harmonic transition-state theory on r2SCAN+rVV10//rev-vdW-DF2 gives the reaction MoO2Br2* → MoO2Br* + Br* on Mo(110) precovered with 10.7 Si per nm² (1.12 nm² cell) (remark: the same calculation in rev-vdW-DF2 missed its lab check on clean surfaces' barriers; no saddle, as the path falls straight to the products; may be too fast, as any rise to the separated fragments isn't counted) a common logarithm of the reaction probability per molecule striking the surface from the gas at 300 °C of 0.0.
harmonic transition-state theory on r2SCAN+rVV10//rev-vdW-DF2 gives the reaction CO* → C* + O* on Rh(111) precovered with 4.0 CHC per nm² (supercell area of 1.01 nm²) (remark: the same calculation in rev-vdW-DF2 missed its lab check on clean surfaces' barriers; the barrier may be too high, as the path starts above the reactants' lowest state; the surface itself rearranges; the layer rearranges into a higher form than its reference, and a lower one may exist; the slab's lower magnetic state isn't used) a log10 of the reactive sticking coefficient at 300 °C, neglecting site blocking by the layer of -14.9.